| compound | symmetry | theory | result |
|---|---|---|---|
| SrPdCuAs2 | P4/nmm | r²SCAN | V<sub>zz</sub>(Sr) -0.56 ×10²¹ V/m²; EFG asymmetry parameter η at the Sr site 0.00; Sr quadrupolar coupling magnitude 4.15 MHz; highest nuclear quadrupole resonance frequency of strontium 0.692 MHz; V<sub>zz</sub>(Cu) -0.49 ×10²¹ V/m²; EFG asymmetry parameter η at the Cu site 0.00 |
| monoclinic AuBi<sub>2</sub>Sb<sub>2</sub> | C2/m | r²SCAN+rVV10 | bulk modulus B<sub>0</sub> 58 GPa |
| monoclinic ClI<sub>5</sub>La<sub>2</sub> | Pm | r²SCAN+rVV10 | atomic volume 37.7 Å³/atom |
| tetragonal Co<sub>4</sub>Sc<sub>3</sub>Zr | P4/mmm | r²SCAN | scandium 3d density of states at the Fermi energy per eV per scandium atom 0.28; zirconium 4d density of states at the Fermi energy per eV per zirconium atom 0.45; cobalt 3d density of states at the Fermi energy per eV per cobalt atom 0.16 |
| tetragonal NiPdPtTa | I-4m2 | r²SCAN | atomic volume 14.3 Å³/atom |
| Mg3Cu8Zn | R3m | r²SCAN | ε″ (interband, 0.5 eV) 137; ε″ (interband, 0.75 eV) 32; ε″ (interband, 1 eV) 14; ε″ (interband, 1.25 eV) 7.4; ε″ (interband, 1.5 eV) 4.5; ε″ (interband, 2 eV) 9.7 |
| rhombohedral NSY<sub>2</sub> | R-3m | r²SCAN | theoretical electronic band gap 0.00 eV |
| tetragonal BaCa<sub>2</sub>CuSr | P4/mmm | r²SCAN | bulk modulus B<sub>0</sub> 18 GPa |